Computed values

Crystal & Case & Method & Remark & Result \\
\hline
fluorinated m-HfO$_2$($\bar{1}$11) slab with 18.3 F atoms per nm² of surface & surface Hf atom (bonded to 5 F and 3 O; 1.8 Å below the surface's top heavy atom; one of 3 alike) & HSE06 ΔSCF on r2SCAN+rVV10 geometries & its lab check passed, but had no case like this; the surface is metastable, as it has a lower form; its calibration, in a metal, may not carry over; less sure for a transition metal in a compound & core-level Hf 4f7/2 binding energy (from the vacuum level, calibrated to one measured line) 24.70 eV \\
amorphous SiO2 with 4.1 F per nm² & Hf atom (in C4H12HfO4; bonded to 4 O, and to O of the surface) of reacted Hf(OMe)4 (split into C3H9HfO3 (on O) and CH3O (on Si)), coverage 0.69 per nm² & r2SCAN ΔSCF on r2SCAN+rVV10 geometries & its lab check passed, but had no case like this; one small patch, and a learned potential made the glass; the surface is metastable, as it has a lower form; its calibration, in a metal, may not carry over; other products may be lower; less sure for a transition metal in a compound & core-level Hf 4f7/2 binding energy (from the vacuum level of the adsorbate-free surface, calibrated to one measured line) 21.99 eV \\